PBE+D3(BJ) gives 1T-TaS<sub>2</sub> a density of 7.327 g/cm³, a mean distance to the nearest neighbour of 2.468 Å, a lattice constant a of 3.330 Å, a lattice constant c of 5.784 Å and a mean distance from the Ta site to its 6 nearest neighbours of 2.468 Å. Measurements on it find a density of 7.16 g/cm³ (1s, x-ray) and a = 3.365, c = 5.853 Å (1T, subcell, modified by charge density waves).
r²SCAN+rVV10 predicts that SrO in P4/nmm, No. 129 has a density of 5.290 g/cm³, a mean distance to the nearest neighbour of 2.452 Å, a lattice constant a of 4.409 Å, a lattice constant c of 3.347 Å and a mean distance from the Sr site to its 4 nearest neighbours of 2.452 Å. Measurements on SrO (rock-salt, Fm-3m) find a density of 5.1 g/cm³.
GGA-PBEsol gives SbO2 in I41/amd a density of 5.542 g/cm³, a mean distance to the nearest neighbour of 2.131 Å, a lattice constant a of 4.105 Å, a lattice constant c of 10.94 Å and a shortest distance from Sb to another atom of 2.131 Å. When SbO2 (cervantite, Pna21) is measured, the density is 6.64 g/cm³.
PBE+D3(BJ) predicts that 1T-NbSe2 in P-3m1 has a density of 6.695 g/cm³, a mean distance to the nearest neighbour of 2.597 Å, a lattice constant a of 3.425 Å, a lattice constant c of 6.123 Å and a mean distance from the Se site to its 3 nearest neighbours of 2.597 Å. Measurements on it find a = 3.53, c = 6.29 Å (1T). Measurements on NbSe2 (2H, P63/mmc) find a density of 6.3 g/cm³.
GGA-PBE predicts that WHfO4 in Cmmm has a density of 9.690 g/cm³, a mean distance to the nearest neighbour of 2.045 Å, a lattice constant a of 6.820 Å, a lattice constant b of 6.997 Å, a lattice constant c of 3.062 Å and a mean distance from the Hf site to its 6 nearest neighbours of 2.080 Å.
GGA-PBEsol gives B2 CuTi in Pm-3m a density of 6.585 g/cm³, a mean distance to the nearest neighbour of 2.633 Å, a lattice constant a of 3.040 Å and a mean distance from the Ti site to its 8 nearest neighbours of 2.633 Å. Experimentally, CuTi (amorphous) has a density of 6.25 g/cm³.
GGA-PBEsol gives Ge<sub>5</sub>Sn in I-4m2, No. 119 a density of 5.399 g/cm³, a mean distance to the nearest neighbour of 2.502 Å, a lattice constant a of 4.114 Å, a lattice constant c of 17.51 Å and a mean distance from the Sn site to its 4 nearest neighbours of 2.606 Å.
GGA-PBEsol predicts that V in Im-3m has a density of 6.525 g/cm³, a mean distance to the nearest neighbour of 2.563 Å, a lattice constant a of 2.960 Å and a mean distance from the V site to its 8 nearest neighbours of 2.563 Å. When V (Im-3m) is measured, the density is 6 g/cm³ (cubic) and a = 3.039 Å (293 K).
GGA-PBEsol gives ZrTaCN in P4/mmm, No. 123 a density of 10.81 g/cm³, a mean distance to the nearest neighbour of 2.235 Å, a lattice constant a of 3.201 Å, a lattice constant c of 4.470 Å and a mean distance from the Ta site to its 6 nearest neighbours of 2.254 Å.
GGA-PBE predicts that Nb3Co2NiSi3 in P3m1 has a density of 6.553 g/cm³, a mean distance to the nearest neighbour of 2.392 Å, a lattice constant a of 3.941 Å, a lattice constant c of 10.16 Å and a mean distance from the Nb site to its 10 nearest neighbours of 2.734 Å.
PBE+D3(BJ) gives TiMoS<sub>4</sub> in P-6m2, No. 187 a density of 4.247 g/cm³, a mean distance to the nearest neighbour of 2.408 Å, a lattice constant a of 3.217 Å, a lattice constant c of 11.87 Å and a mean distance from the Ti site to its 6 nearest neighbours of 2.404 Å.
PBE+D3(BJ) predicts that HfPtS<sub>2</sub>Se<sub>2</sub> in C2/m, No. 12 has a density of 7.847 g/cm³, a mean distance to the nearest neighbour of 2.485 Å, a lattice constant a of 12.41 Å, a lattice constant b of 3.659 Å, a lattice constant c of 5.998 Å and a β of the conventional cell of 112.2 °.
GGA-PBEsol predicts that In<sub>2</sub>GaN<sub>3</sub> in Cm, No. 8 has a density of 6.733 g/cm³, a mean distance to the nearest neighbour of 2.034 Å, a lattice constant a of 17.70 Å, a lattice constant b of 3.398 Å, a lattice constant c of 5.929 Å and a β of the conventional cell of 109.1 °.
GGA-PBE gives Cs<sub>2</sub>CuAlI<sub>6</sub> in Fm-3m, No. 225 a density of 4.856 g/cm³, a mean distance to the nearest neighbour of 3.096 Å, a lattice constant a of 11.52 Å and a mean distance from the I site to its 2 nearest neighbours of 2.880 Å.
GGA-PBEsol predicts that TiHf<sub>2</sub>VSi<sub>4</sub> in Pmmm, No. 47 has a density of 7.751 g/cm³, a mean distance to the nearest neighbour of 2.572 Å, a lattice constant a of 3.664 Å, a lattice constant b of 4.440 Å, a lattice constant c of 7.481 Å and a mean distance from the V site to its 12 nearest neighbours of 2.740 Å.
rev-vdW-DF2 gives Pb2CGe in P3m1 a density of 8.594 g/cm³, a mean distance to the nearest neighbour of 2.580 Å, a lattice constant a of 3.624 Å, a lattice constant c of 25.44 Å and a mean distance from the Pb site to its first shell of neighbours of 2.834 Å.
r²SCAN gives diamond cubic Sn (+0.75% (001) biaxial strain) a density of 5.524 g/cm³, a mean distance to the nearest neighbour of 2.851 Å, a shortest distance from Sn to its first shell of neighbours of 2.851 Å, a longest distance from Sn to its first shell of neighbours of 2.851 Å and a strain normal to the (001) plane of -0.726 %. In the lab, unstrained Sn (grey, Fd-3m) shows a density of 5770 kg/m³ (298 K).
r²SCAN predicts that ZrTaGe2 in P4/mmm has a density of 9.110 g/cm³, a mean distance to the nearest neighbour of 2.661 Å, a lattice constant a of 3.781 Å, a lattice constant c of 5.322 Å and a mean distance from the Ge site to its 6 nearest neighbours of 2.669 Å.
GGA-PBEsol gives MgSnN<sub>2</sub> in P-6m2, No. 187 a density of 5.513 g/cm³, a mean distance to the nearest neighbour of 2.134 Å, a lattice constant a of 3.696 Å, a lattice constant c of 4.354 Å and a mean distance from the Sn site to its 5 nearest neighbours of 2.151 Å.
GGA-PBE gives RuCo<sub>2</sub> in Fm-3m, No. 225 a density of 8.564 g/cm³, a mean distance to the nearest neighbour of 2.398 Å, a lattice constant a of 5.538 Å and a mean distance from the Co site to its 4 nearest neighbours of 2.398 Å.
GGA-PBE predicts that NiCo<sub>2</sub>Al<sub>3</sub> in P-3m1, No. 164 has a density of 6.020 g/cm³, a mean distance to the nearest neighbour of 2.476 Å, a lattice constant a of 4.061 Å, a lattice constant c of 4.973 Å and a mean distance from the Co site to its 8 nearest neighbours of 2.484 Å.
PBE+D3(BJ) gives ScB<sub>7</sub>N<sub>8</sub> in Cmm2, No. 35 a density of 2.683 g/cm³, a mean distance to the nearest neighbour of 1.484 Å, a lattice constant a of 5.321 Å, a lattice constant b of 11.92 Å, a lattice constant c of 4.542 Å and a mean distance from the Sc site to its 3 nearest neighbours of 1.853 Å.
r²SCAN gives TaW4Nb3 in Cmmm a density of 14.72 g/cm³, a mean distance to the nearest neighbour of 2.751 Å, a lattice constant a of 3.218 Å, a lattice constant b of 4.571 Å, a lattice constant c of 18.32 Å and a mean distance from the Nb site to its 8 nearest neighbours of 2.813 Å.
GGA-PBEsol predicts that Ta<sub>4</sub>HfC<sub>5</sub> in C2/m, No. 12 has a density of 14.28 g/cm³, a mean distance to the nearest neighbour of 2.221 Å, a lattice constant a of 10.49 Å, a lattice constant b of 3.163 Å, a lattice constant c of 7.751 Å and a β of the conventional cell of 119.5 °.